First-principles data

formula  space group  method  remark  frequency of the lowest Γ-point optical mode (negative values denote imaginary frequencies) [1/cm]
hexagonal Sc3ZnC  P6_3/m  MACE-MPA-0 (machine-learned potential)  doubtful  26.32